First-principles data

According to r2SCAN ΔSCF on r2SCAN+rVV10 geometries, a surface Mo atom (bonded to 2 O and 10 Mo, and to O of the adsorbate; 1.1 Å below the adsorbate-free surface's top heavy atom) beside reacted dicobalt hexacarbonyl tert-butylacetylene (rearranged) on (110) surface of molybdenum with a 2×1 superstructure of oxygen in threefold hollows at half-monolayer coverage (surface coverage 0.55 nm⁻²) (remark: its lab check passed, but had no case like this; other products may be lower) has a binding energy of the Mo 3d5/2 photoemission line (zero at the Fermi level, calibrated using one measured line) of 228.41 eV, a Mo 3d5/2 relative binding energy (substrate line set to zero) of 0.51 eV, a Mo 3d5/2 CLS in the initial-state approximation, relative to the substrate peak of 0.60 eV and a final-state contribution to the Mo 3d5/2 core-level shift relative to the substrate peak of -0.09 eV.